Simulation summary

AlIn2N2As (No. 156), silicon atom occupying an arsenic lattice site (SiAs), on 1 of 4 sublattice sites by LDA -> density of states within about 0.4 eV of the Fermi level 0.121 states/eV per atom
Sr2Ca6Si3Ge (Pm) by PBEsol -> energy of mixing from SrCa3Ge2 and SrCa3Si2 in the Pmc21 structure -0.184 meV/atom